* GaZn2Au4Sr2 [I4/mmm]: r2SCAN meta-GGA states at the Fermi level per eV per atom of its element (Sr 4d) 0.47, states at the Fermi level per eV per atom of its element (Au 5d) 0.055, states at the Fermi level per eV per atom of its element (Zn 3d) 0.007, states at the Fermi level per eV per atom of its element (Ga 4s) 0.079, states at the Fermi level per eV per atom of its element (Ga 4p) 0.46
* IrZnSn4 [C2/m]: r2SCAN meta-GGA states at the Fermi level per eV per atom of its element (Ir 5d) 0.64, states at the Fermi level per eV per atom of its element (Zn 3d) 0.009, states at the Fermi level per eV per atom of its element (Sn 5s) 0.14, states at the Fermi level per eV per atom of its element (Sn 5p) 0.24
* Hf2RuIn [P4/mmm]: r2SCAN meta-GGA states at the Fermi level per eV per atom of its element (Hf 5d) 0.93, states at the Fermi level per eV per atom of its element (Ru 4d) 0.34, states at the Fermi level per eV per atom of its element (In 5s) 0.011, states at the Fermi level per eV per atom of its element (In 5p) 0.20
* full-Heusler Ru2CrAl [Fm-3m]: r2SCAN meta-GGA states at the Fermi level per eV per atom of its element (Ru 4d) 0.62, states at the Fermi level per eV per atom of its element (Cr 3d) 1.28, states at the Fermi level per eV per atom of its element (Al 3p) 0.22
* Al2MgY2 [Cmmm]: r2SCAN meta-GGA states at the Fermi level per eV per atom of its element (Y 4d) 1.21, states at the Fermi level per eV per atom of its element (Al 3p) 0.32
* Al2PdRu [Fm-3m]: r2SCAN meta-GGA states at the Fermi level per eV per atom of its element (Ru 4d) 0.71, states at the Fermi level per eV per atom of its element (Pd 4d) 0.26, states at the Fermi level per eV per atom of its element (Al 3p) 0.16
* SnBa3Br2 [Immm]: r²SCAN+rVV10 states at the Fermi level per eV per atom of its element (Ba 5d) 0.16, states at the Fermi level per eV per atom of its element (Sn 5s) 0.001, states at the Fermi level per eV per atom of its element (Sn 5p) 0.31, states at the Fermi level per eV per atom of its element (Br 4p) 0.004
* AlCo2Gd6 [Immm]: r2SCAN meta-GGA states at the Fermi level per eV per atom of its element (Gd 5d) 0.54, states at the Fermi level per eV per atom of its element (Gd 4f) 0.020, states at the Fermi level per eV per atom of its element (Co 3d) 0.35, states at the Fermi level per eV per atom of its element (Al 3p) 0.43